Calculated properties

optB88-vdW//rev-vdW-DF2 gives the reaction Ti(CH2)(CH3)* → Ti(CH3)* + CH2* on Si-terminated C49-TiSi2(021) (axes a < c < b) (remark: the same calculation in rev-vdW-DF2 missed its lab check) an activation energy from the adsorbed reactant of 0.84 eV.
PBEsol ΔSCF on r2SCAN+rVV10 geometries predicts that a Cl atom (in Cl3Hf; bonded to Hf; accepting an H bond from O; one of 3 alike) of the adsorbed product of the step O-H* + HfCl4 → O-HfCl3* + HCl on GaN(0001) with 0.75 ML OH and 0.25 ML H$_2$O together capping every top Ga atom (areal coverage of 0.95 per square nanometer) (remark: not checked against measurements; the slab has an unscreened polarization field; the surface is metastable, as it has a lower form; the product may have lower forms) has a Cl 2p3/2 XPS chemical shift referenced to the Cl atom bonded to Hf in the free HfCl$_4$ molecule of -2.74 eV.
r²SCAN gives an O atom (bonded to 1 In, 1 Ga and 1 Zn; 3.28 Å from the defect) at interstitial H (charge -1; as H on metal; nearest metals In at 1.8 Å, Zn at 2.7 Å, Zn at 2.7 Å, Ga at 2.9 Å and Ga at 3.3 Å) in InGaZnO$_4$ in a low-density amorphous state at 5.24 g/cm³ (remark: such values missed their lab check; a learned potential made the glass; usually not the lowest form at this charge) an oxygen-17 quadrupolar coupling C_Q of 5.07 MHz and an asymmetry parameter η of the electric field gradient tensor of 0.40.
r2SCAN+rVV10//rev-vdW-DF2 predicts that the Langmuir–Hinshelwood step cyclo[C(CH$_2$CH$_3$)CCHCHCH](a) + O(a) → cyclo[C(CHCH$_3$)CCHCHCH](a) + OH(a) over Ru(10$\bar{1}$5) (remark: the same calculation in rev-vdW-DF2 missed its lab check) has a barrier height from the separately adsorbed reactants of 1.29 eV.
HSE06 gives a Si vacancy near the interface of SiO2 on the polar faces of 4H-SiC (model 4) (3.8 Å into the 4H-SiC from interface 2, the C face, (000-1), of 4H-SiC against SiO2, at a site bonded to 4 C, Fermi level at the VBM of 4H-SiC, against Si) (remark: one site in one model; not checked against measurements) a defect formation energy in charge state -1 of 9.50 eV, a defect formation energy in charge state -2 of 11.84 eV, a defect formation energy in charge state -3 of 14.62 eV and a defect formation energy in charge state -4 of 17.89 eV.
r2SCAN+rVV10 on rescaled r2SCAN geometries gives an interstitial H atom in Ni$_2$Si (Pnma, No. 62) (p(H$_2$) = 1 bar, compound formation neglected) (remark: not checked against measurements) a log10 of the hydrogen solubility (atoms per host atom) at 100 °C of -16.0, a log10 of the hydrogen solubility (atoms per host atom) at 400 °C of -10.5 and a log10 of the hydrogen solubility (atoms per host atom) at 800 °C of -7.8.
r²SCAN gives a free-standing 3 nm thick (010) film of NiSi (Pnma) (18 atomic layers) (remark: this method missed its lab check on elements' work functions) a WF of 4.84 eV.
r2SCAN ΔSCF on r2SCAN+rVV10 geometries predicts that a surface Al atom (bonded to 5 O, and to Cl of the adsorbate; 1.9 Å below the adsorbate-free surface's top heavy atom) beside intact adsorbed InCl3 on amorphous Al2O3 with 7.2 OH per nm² (coverage 0.90 per nm²) (remark: its lab check passed, but had no case like this; one small patch, and a learned potential made the glass; the surface is metastable, as it has a lower form; its calibration, in a metal, may not carry over; a bond of the surface opens) has an Al 2p3/2 BE (vs. E$_{vac}$ of the adsorbate-free surface, one-point calibration to experiment) of 79.85 eV.
r2SCAN+rVV10 predicts that the band of the bend of OH bonded to Hf (2 modes per cell) at the reacting site before the step Hf-O-H* + SiH3(NiPr2) → Hf-O-SiH3* + HNiPr2 (earlier: HfCl4 binds at O-H and loses Cl as HCl, then H2O replaces the grafted group's Cl with OH, releasing HCl (three times)) on α-cristobalite SiO$_2$(101) surface with 4.9 single silanol groups per nm² (simulation cell of 1.6 nm²) (remark: such values missed their lab check in r2SCAN+rVV10; less sure, as it couples to atoms that were held) has an intensity-weighted band centre (harmonic) of 645 cm-1 and a harmonic vibrational frequency upon H-to-D isotopic substitution of 480 cm-1.
r²SCAN predicts that Ce-substituted Pca2₁ ZrO$_2$, 6.25% of cation sites (in-plane lattice fixed to the polar phase's (111) plane at -2% biaxial strain, most stable orientation of this phase, one Zr$_{30}$Ce$_2$O$_{64}$ special quasirandom structure) (remark: not checked against measurements) has a min(a$_{pc}$, b$_{pc}$, c$_{pc}$) of 5.075 Å, an intermediate pseudocubic lattice constant of 5.095 Å and a longest pseudocubic lattice parameter of 5.254 Å.
HSE06 ΔSCF gives an O atom (bonded to 2 Si at 1.62 to 1.64 Å with an angle of 157°; 2.1 Å into the amorphous SiO2 from the Si/SiO2 interface at the channel's lower face) in a stack of Al-incorporated HfO$_2$/SiO$_2$ on Si(001) (remark: atoms' shifts narrowly missed their lab check; one small model of the interface) a shift in oxygen 1s binding energy from the average for atoms inside the amorphous SiO$_2$ layer atop the channel of 0.11 eV.
PBEsol predicts that ZrO$_2$:Si (6.25 cat%) in the monoclinic P21/c phase (fully relaxed, single Zr$_{30}$Si$_2$O$_{64}$ SQS) (remark: not checked against measurements) has a relative energy with respect to the ferroelectric Pca2_1 phase of -41.5 meV per formula unit.